First-principles data

Ba2Pd4BiAs3 (P-4m2, tetragonal) by r2SCAN meta-GGA → field gradient Vzz (Ba) 2.25 ×10²¹ V/m², field gradient's asymmetry (Ba) 0.21, quadrupole coupling size (Ba) 12.8 MHz, highest NQR line (Ba) 6.47 MHz, field gradient Vzz (Bi) -63.9 ×10²¹ V/m², field gradient's asymmetry (Bi) 0.00
Mg2RuO4 (P4122, tetragonal) by r2SCAN meta-GGA → field gradient Vzz (Ru) -5.17 ×10²¹ V/m², field gradient's asymmetry (Ru) 0.23, quadrupole coupling size (Ru) 57.5 MHz, highest NQR line (Ru) 17.1 MHz
HfPd5Sb (P4/mmm, tetragonal) by r2SCAN meta-GGA → field gradient Vzz (Sb) 2.02 ×10²¹ V/m², field gradient's asymmetry (Sb) 0.00, quadrupole coupling size (Sb) 26.6 MHz, highest NQR line (Sb) 7.97 MHz
MnSO4 (Cmcm, orthorhombic) by r²SCAN+U → field gradient Vzz (Mn) -3.71 ×10²¹ V/m², field gradient's asymmetry (Mn) 0.46, quadrupole coupling size (Mn) 29.6 MHz, highest NQR line (Mn) 8.54 MHz, field gradient Vzz (S) 0.88 ×10²¹ V/m², field gradient's asymmetry (S) 0.80
NiRhGa2 (P4/mmm) by r2SCAN meta-GGA → field gradient Vzz (Ga) -0.36 ×10²¹ V/m², field gradient's asymmetry (Ga) 0.00, quadrupole coupling size (Ga) 1.48 MHz, highest NQR line (Ga) 0.739 MHz
Ba2H2BrCl (P4mm, tetragonal) by r2SCAN meta-GGA → field gradient Vzz (H) -0.013 ×10²¹ V/m², field gradient's asymmetry (H) 0.27, quadrupole coupling size (H) 0.0009 MHz, highest NQR line (H) 0.0007 MHz, field gradient Vzz (Br) -1.36 ×10²¹ V/m², field gradient's asymmetry (Br) 0.00
YScRh (Pnma, orthorhombic) by r2SCAN meta-GGA → field gradient Vzz (Rh) -13.3 ×10²¹ V/m², field gradient's asymmetry (Rh) 0.33
RbGd2CuSeS3 (Cmcm, orthorhombic) by r2SCAN meta-GGA → field gradient Vzz (Se) 8.45 ×10²¹ V/m², field gradient's asymmetry (Se) 0.59
Pd9Al2Bi (P4/mmm, tetragonal) by r2SCAN meta-GGA → field gradient Vzz (Al) -0.10 ×10²¹ V/m², field gradient's asymmetry (Al) 0.00, quadrupole coupling size (Al) 0.354 MHz, highest NQR line (Al) 0.106 MHz, field gradient Vzz (Bi) 12.5 ×10²¹ V/m², field gradient's asymmetry (Bi) 0.00
AgAlBr2Cl2 (P1, triclinic) by r²SCAN+rVV10 → field gradient Vzz (Ag) 1.03 ×10²¹ V/m², field gradient's asymmetry (Ag) 0.50, field gradient Vzz (Al) 0.52 ×10²¹ V/m², field gradient's asymmetry (Al) 0.41, quadrupole coupling size (Al) 1.83 MHz, highest NQR line (Al) 0.531 MHz
B2O3-II by r2SCAN meta-GGA → field gradient Vzz (B) -1.05 ×10²¹ V/m², field gradient's asymmetry (B) 0.22, quadrupole coupling size (B) 1.03 MHz, highest NQR line (B) 0.520 MHz
LaNi2Rh3 (P6/mmm) by r2SCAN meta-GGA → field gradient Vzz (La) 7.29 ×10²¹ V/m², field gradient's asymmetry (La) 0.00, quadrupole coupling size (La) 36.3 MHz, highest NQR line (La) 7.78 MHz, field gradient Vzz (Ni) 1.22 ×10²¹ V/m², field gradient's asymmetry (Ni) 0.00
AgGa6Sn (P-1, triclinic) by r2SCAN meta-GGA → field gradient Vzz (Ag) -5.40 ×10²¹ V/m², field gradient's asymmetry (Ag) 0.17, field gradient Vzz (Sn) -12.8 ×10²¹ V/m², field gradient's asymmetry (Sn) 0.19
Pd3ZnB (Cmmm, orthorhombic) by r2SCAN meta-GGA → field gradient Vzz (B) 0.40 ×10²¹ V/m², field gradient's asymmetry (B) 0.33, quadrupole coupling size (B) 0.395 MHz, highest NQR line (B) 0.201 MHz
RbGdTe2O8 (C2/c, monoclinic) by r2SCAN meta-GGA → field gradient Vzz (Rb) 1.18 ×10²¹ V/m², field gradient's asymmetry (Rb) 0.70, quadrupole coupling size (Rb) 3.80 MHz, highest NQR line (Rb) 2.05 MHz, field gradient Vzz (Gd) 6.32 ×10²¹ V/m², field gradient's asymmetry (Gd) 0.75
Bi3SbS6 (Cmc21, orthorhombic) by r²SCAN+rVV10 → field gradient Vzz (Sb) -15.3 ×10²¹ V/m², field gradient's asymmetry (Sb) 0.33, quadrupole coupling size (Sb) 201 MHz, highest NQR line (Sb) 59.2 MHz
CaLaB12 (P4/mmm, tetragonal) by r2SCAN meta-GGA → field gradient Vzz (Ca) 0.01 ×10²¹ V/m², field gradient Vzz (La) 0.29 ×10²¹ V/m², field gradient's asymmetry (La) 0.00, quadrupole coupling size (La) 1.45 MHz, highest NQR line (La) 0.310 MHz
In4Se3S (Pmn21, orthorhombic) by r²SCAN+rVV10 → field gradient Vzz (S) -9.12 ×10²¹ V/m², field gradient's asymmetry (S) 0.61, quadrupole coupling size (S) 15.3 MHz, highest NQR line (S) 8.11 MHz
Ti2Ta4Si3C3 (C2/c, monoclinic) by r2SCAN meta-GGA → field gradient Vzz (Ti) -0.36 ×10²¹ V/m², field gradient's asymmetry (Ti) 0.54, quadrupole coupling size (Ti) 2.15 MHz, highest NQR line (Ti) 0.446 MHz
Cs3Pb4Cl12 (Im-3, cubic) by r²SCAN+rVV10 → field gradient Vzz (Cl) 12.4 ×10²¹ V/m², field gradient's asymmetry (Cl) 0.08, quadrupole coupling size (Cl) 24.4 MHz, highest NQR line (Cl) 12.2 MHz
Sc2CoAgGa4 (Amm2, orthorhombic) by r2SCAN meta-GGA → field gradient Vzz (Co) 3.32 ×10²¹ V/m², field gradient's asymmetry (Co) 0.10, quadrupole coupling size (Co) 33.8 MHz, highest NQR line (Co) 7.23 MHz, field gradient Vzz (Ag) 5.24 ×10²¹ V/m², field gradient's asymmetry (Ag) 0.37
Zr6TiSb2 (P-62m, hexagonal) by r2SCAN meta-GGA → field gradient Vzz (Ti) 1.64 ×10²¹ V/m², field gradient's asymmetry (Ti) 0.00, quadrupole coupling size (Ti) 9.78 MHz, highest NQR line (Ti) 2.09 MHz, field gradient Vzz (Sb) 2.92 ×10²¹ V/m², field gradient's asymmetry (Sb) 0.00
Ba2CdAs2 (Cmc21, orthorhombic) by r²SCAN+rVV10 → field gradient Vzz (Cd) -5.12 ×10²¹ V/m², field gradient's asymmetry (Cd) 0.78
CdGeN2 (I-42d, tetragonal) by r2SCAN meta-GGA → field gradient Vzz (Cd) 10.9 ×10²¹ V/m², field gradient's asymmetry (Cd) 0.00, field gradient Vzz (Ge) -0.89 ×10²¹ V/m², field gradient's asymmetry (Ge) 0.00, quadrupole coupling size (Ge) 4.24 MHz, highest NQR line (Ge) 0.707 MHz
BaMoCl6 (R-3, rhombohedral) by r²SCAN+U+rVV10 → field gradient Vzz (Ba) 2.12 ×10²¹ V/m², field gradient's asymmetry (Ba) 0.00, quadrupole coupling size (Ba) 12.1 MHz, highest NQR line (Ba) 6.05 MHz, field gradient Vzz (Mo) 15.2 ×10²¹ V/m², field gradient's asymmetry (Mo) 0.00
CaAu3Sb2 (Immm) by r2SCAN meta-GGA → field gradient Vzz (Ca) 2.01 ×10²¹ V/m², field gradient's asymmetry (Ca) 0.29, quadrupole coupling size (Ca) 1.99 MHz, highest NQR line (Ca) 0.422 MHz
Y2Cr2Ni15 (R-3m) by r2SCAN meta-GGA → field gradient Vzz (Y) 4.92 ×10²¹ V/m², field gradient's asymmetry (Y) 0.00, field gradient Vzz (Cr) 3.98 ×10²¹ V/m², field gradient's asymmetry (Cr) 0.00, quadrupole coupling size (Cr) 14.4 MHz, highest NQR line (Cr) 7.21 MHz
KLiIn2Br8 (I-4m2) by r²SCAN+rVV10 → field gradient Vzz (K) 0.29 ×10²¹ V/m², field gradient's asymmetry (K) 0.00, quadrupole coupling size (K) 0.420 MHz, highest NQR line (K) 0.210 MHz, field gradient Vzz (Li) -0.028 ×10²¹ V/m², field gradient's asymmetry (Li) 0.00
YAgSnCl6 (P-31c, trigonal) by r²SCAN+rVV10 → field gradient Vzz (Ag) 0.155 ×10²¹ V/m², field gradient's asymmetry (Ag) 0.00, field gradient Vzz (Y) -0.186 ×10²¹ V/m², field gradient's asymmetry (Y) 0.00, field gradient Vzz (Sn) 0.45 ×10²¹ V/m², field gradient's asymmetry (Sn) 0.00
MgHfZr2 (P4/mmm, tetragonal) by r2SCAN meta-GGA → field gradient Vzz (Mg) -1.09 ×10²¹ V/m², field gradient's asymmetry (Mg) 0.00, quadrupole coupling size (Mg) 5.25 MHz, highest NQR line (Mg) 1.57 MHz, field gradient Vzz (Hf) 1.65 ×10²¹ V/m², field gradient's asymmetry (Hf) 0.00
La4IrPd2 (C2/m, monoclinic) by r2SCAN meta-GGA → field gradient Vzz (Pd) -6.17 ×10²¹ V/m², field gradient's asymmetry (Pd) 0.48, quadrupole coupling size (Pd) 98.4 MHz, highest NQR line (Pd) 28.3 MHz
(O2)RuF5 (Immm, orthorhombic) by r²SCAN+rVV10 → field gradient Vzz (Ru) 23.0 ×10²¹ V/m², field gradient's asymmetry (Ru) 0.01, quadrupole coupling size (Ru) 256 MHz, highest NQR line (Ru) 76.9 MHz, field gradient Vzz (O) 12.6 ×10²¹ V/m², field gradient's asymmetry (O) 0.14